DFT results

We ran PBEsol ΔSCF on r2SCAN+rVV10 geometries on a surface Pd atom (bonded to H and 9 Pd, and to 2 B of the adsorbate; 0.1 Å above the adsorbate-free surface's top heavy atom) beside reacted B2H6 (split into B2H5 (on Pd) and H (on Pd)) on adsorbate-free Pd (111) facet (coverage 0.95 per nm²) (remark: its lab check passed, but had no case like this; other products may be lower) and found that its BE(Pd 3d5/2) relative to the Fermi edge with single-line experimental calibration is 336.05 eV and its Pd 3d5/2 relative binding energy (substrate line set to zero) is 0.96 eV.